Q: What does ωB97X-D3(BJ) give for the transition state of the gas-phase oxidative addition RhCl(PF3)2 + CH4 → RhH(CH3)Cl(PF3)2 (singlet path)?
A: The absolute frequency of the imaginary mode is 693 cm-1 and the total Hirshfeld charge of the reactant 1 fragment is 0.04 e.

Task: estimate the ωB97X-D3(BJ) result for the activated complex through which MoF₆ and TiCl₄ exchange ligands in the gas phase to form MoClF₅ and TiCl₃F (step 2 of the 2-step path with 2S+1 = 1).
Answer: absolute frequency of the imaginary mode 24 cm-1 and total Hirshfeld charge of the reactant 1 fragment -0.01 e

Task: estimate the ωB97X-D3(BJ) result for the TS for gas-phase activation of CH₃CH₂I by RhCl(CO) via oxidative addition to form Rh(C₂H₅)ClI(CO) (triplet pathway).
Answer: absolute frequency of the imaginary mode 330 cm-1, rhodium–hydrogen interatomic distance for the additional bond joining the reactants 1.89 Å, Mayer bond order for the additional inter-reactant Rh-H bond 0.21, total Hirshfeld charge of the reactant 1 fragment -0.06 e and excess of spin-up over spin-down electrons on the first reactant's atoms 1.81

Q: What does ωB97X-D3(BJ) give for the transition state of the gas-phase reaction MoO2Br2 + Si(OH)2(OSiH3)2 → MoO(OSi(OH)(OSiH3)2)(OH)Br2 (singlet path; second reactant: a molecular model of a geminal silanol; surface modeled: silica)?
A: The absolute frequency of the imaginary mode is 1392 cm-1 and the total Hirshfeld charge of the reactant 1 fragment is 0.09 e.